DFT results

r2SCAN+rVV10 shifted to the HSE06 gap predicts that C14H16N2S (P-1, no. 2) has a direct absorption onset at α = 1 μm⁻¹ of 4.22 eV, a calculated onset energy in excess of the band gap Eg of 0.17 eV, a direct absorption onset at α = 10 μm⁻¹ of 4.67 eV, a linear absorption coefficient (direct transitions, 589 nm) of 0.00 per μm and an ideal PCE at 0.5 μm absorber thickness (direct transitions only) of 0.0 %.
r2SCAN+rVV10 shifted to the HSE06 gap gives TlSrInCl6 (P-31c) a direct absorption onset at α = 1 μm⁻¹ of 4.37 eV, a calculated onset energy in excess of the band gap Eg of 0.13 eV, a direct absorption onset at α = 10 μm⁻¹ of 4.50 eV, a linear absorption coefficient (direct transitions, 589 nm) of 0.00 per μm and an ideal PCE at 0.5 μm absorber thickness (direct transitions only) of 0.0 %.
r2SCAN shifted to the HSE06 gap predicts that Ca5V3O13 (P63/m, no. 176) has a direct absorption onset at α = 1 μm⁻¹ of 3.48 eV, a calculated onset energy in excess of the band gap Eg of 0.05 eV, a direct absorption onset at α = 10 μm⁻¹ of 5.92 eV, a linear absorption coefficient (direct transitions, 589 nm) of 0.00 per μm and an ideal PCE at 0.5 μm absorber thickness (direct transitions only) of 1.1 %.
r2SCAN shifted to the HSE06 gap predicts that EuVO4 (I41/amd) has a direct absorption onset at α = 1 μm⁻¹ of 3.51 eV, a calculated onset energy in excess of the band gap Eg of 0.08 eV, a direct absorption onset at α = 10 μm⁻¹ of 3.73 eV, a linear absorption coefficient (direct transitions, 589 nm) of 0.00 per μm and an ideal PCE at 0.5 μm absorber thickness (direct transitions only) of 1.2 %.
r2SCAN shifted to the HSE06 gap gives AgScF4 (P21/c) a direct absorption onset at α = 1 μm⁻¹ of 5.22 eV, a calculated onset energy in excess of the band gap Eg of 0.97 eV, a direct absorption onset at α = 10 μm⁻¹ of 5.94 eV, a linear absorption coefficient (direct transitions, 589 nm) of 0.00 per μm and an ideal PCE at 0.5 μm absorber thickness (direct transitions only) of 0.0 %.
r2SCAN+rVV10 shifted to the HSE06 gap predicts that Na3CmCl6 (R3, no. 146) has a direct absorption onset at α = 1 μm⁻¹ of 6.58 eV, a calculated onset energy in excess of the band gap Eg of 0.34 eV, a direct absorption onset at α = 10 μm⁻¹ of 6.64 eV, a linear absorption coefficient (direct transitions, 589 nm) of 0.00 per μm and an ideal PCE at 0.5 μm absorber thickness (direct transitions only) of 0.0 %.
r2SCAN shifted to the HSE06 gap predicts that Zn2SiS4 (I-42m, no. 121) has a direct absorption onset at α = 1 μm⁻¹ of 4.39 eV, a calculated onset energy in excess of the band gap Eg of 0.28 eV, a direct absorption onset at α = 10 μm⁻¹ of 4.92 eV, a linear absorption coefficient (direct transitions, 589 nm) of 0.00 per μm and an ideal PCE at 0.5 μm absorber thickness (direct transitions only) of 0.0 %.
r2SCAN+rVV10 shifted to the HSE06 gap predicts that C5H7FO4 (P21/c, no. 14) has a direct absorption onset at α = 1 μm⁻¹ of 6.65 eV, a calculated onset energy in excess of the band gap Eg of 0.03 eV, a direct absorption onset at α = 10 μm⁻¹ of 6.71 eV, a linear absorption coefficient (direct transitions, 589 nm) of 0.00 per μm and an ideal PCE at 0.5 μm absorber thickness (direct transitions only) of 0.0 %.
r2SCAN shifted to the HSE06 gap predicts that CaZr(PO4)2 (Pnma, no. 62) has a direct absorption onset at α = 1 μm⁻¹ of 6.48 eV, a calculated onset energy in excess of the band gap Eg of 0.17 eV, a direct absorption onset at α = 10 μm⁻¹ of 6.53 eV, a linear absorption coefficient (direct transitions, 589 nm) of 0.00 per μm and an ideal PCE at 0.5 μm absorber thickness (direct transitions only) of 0.0 %.
r2SCAN shifted to the HSE06 gap gives Pb4ZrTi3O12 (I4mm, no. 107) a direct absorption onset at α = 1 μm⁻¹ of 4.04 eV, a calculated onset energy in excess of the band gap Eg of 0.71 eV, a direct absorption onset at α = 10 μm⁻¹ of 4.58 eV, a linear absorption coefficient (direct transitions, 589 nm) of 0.00 per μm and an ideal PCE at 0.5 μm absorber thickness (direct transitions only) of 0.3 %.
r2SCAN shifted to the HSE06 gap predicts that carlfriesite (CaTe3O8) has a direct absorption onset at α = 1 μm⁻¹ of 3.85 eV, a calculated onset energy in excess of the band gap Eg of 0.15 eV, a direct absorption onset at α = 10 μm⁻¹ of 4.24 eV, a linear absorption coefficient (direct transitions, 589 nm) of 0.00 per μm and an ideal PCE at 0.5 μm absorber thickness (direct transitions only) of 0.2 %.
r2SCAN+rVV10 shifted to the HSE06 gap predicts that C28H36S2 (P-1, no. 2) has a direct absorption onset at α = 1 μm⁻¹ of 3.39 eV, a calculated onset energy in excess of the band gap Eg of 0.03 eV, a direct absorption onset at α = 10 μm⁻¹ of 3.40 eV, a linear absorption coefficient (direct transitions, 589 nm) of 0.00 per μm and an ideal PCE at 0.5 μm absorber thickness (direct transitions only) of 1.7 %.